| crystal | system | method | result |
|---|---|---|---|
| third intermediate in the aqueous cleavage of the B-N bond of B(NH2)2-NHB(NH2)2 (a cluster model of boron nitride) by HF2⁻ | 3 further explicit waters, etchant at 1 mol/L, associative path; at this point: adduct | B3LYP-D4/C-PCM | internuclear distance of the scissile B–N bond to the leaving group 1.629 angstrom; new B–F bond length 1.470 angstrom; angle between the newly bound group and the leaving group at the reaction center 102 deg |
| intermediate of the gas-phase ligand exchange Ta(N(CH3)2)5 + BH3 → TaH(N(CH3)2)4 + BH2N(CH3)2 | in the singlet state, with the new bonds and those yet to be cleaved | ωB97X-D3(BJ) | B–N distance (bond formed in the reaction) 1.57 angstrom; Mayer bond order of the new B–N bond made by the reaction 0.72 |
| first intermediate in the aqueous cleavage of the B-N bond of B(NH2)2-NHB(NH2)2 (a cluster model of boron nitride) by HF with H3O⁺ | 3 further explicit waters, etchant at 1 mol/L, its parts already together, associative path; at this point: adduct | B3LYP-D4/C-PCM | internuclear distance of the scissile B–N bond to the leaving group 1.508 angstrom; new B–F bond length 1.452 angstrom; angle between the newly bound group and the leaving group at the reaction center 110 deg |
| intermediate of the gas-phase ligand exchange Zr(N(CH3)2)4 + BH3 → ZrH(N(CH3)2)3 + BH2N(CH3)2 | in the singlet state, with the new bonds and those yet to be cleaved | ωB97X-D3(BJ) | B–N distance (bond formed in the reaction) 1.56 angstrom; Mayer bond order of the new B–N bond made by the reaction 0.85 |